Computed values

crystal & symmetry & system & method & remark & substitution energy [eV] \\
\hline
CuYAs$_{2}$ & C2/m & Si at the As position (4-fold site), substituted fraction x = 1/16 & r2SCAN+rVV10 & doubtful: the cells may differ in a second way, such as a distortion that only some of them made, so their differences needn't come from the stated change & 1.24 \\
In2Al3Sb5 & Cm & Sn substituting for In, 1 in 6 & r2SCAN & - & 1.23 \\
monoclinic Ag$_{2}$CO$_{3}$ & - & Au at the Ag position, substituted fraction x = 1/12 & WC & doubtful: it includes the strain energy of another functional's geometry & 0.70 \\
Ga$_{8}$P$_{3}$As$_{3}$Sb$_{2}$ & Amm2 & Sn at the Ga position (next to 4 As), substituted fraction x = 1/16 & PBEsol & - & 1.13 \\
Fe$_{2}$ZrBa$_{3}$O$_{9}$ & P-3m1 & Ca at the Ba position (site 2 of 2), substituted fraction x = 1/9 & r2SCAN+rVV10 & doubtful: the cells may differ in a second way, such as a distortion that only some of them made, so their differences needn't come from the stated change & 0.34 \\
In$_{2}$LaKCl$_{6}$ & R3 & Se at the Cl position (site 2 of 2), substituted fraction x = 1/18 & PBEsol & - & 2.13 \\
ZnLa$_{2}$N$_{2}$ & I4/mmm & Ga at the Zn position, substituted fraction x = 1/5 & PBEsol & - & -0.50 \\
Ga$_{5}$P$_{3}$Se$_{3}$ & Pm & Cl at the Se position (3-fold site), substituted fraction x = 1/9 & r2SCAN+D3(BJ) & - & 1.08 \\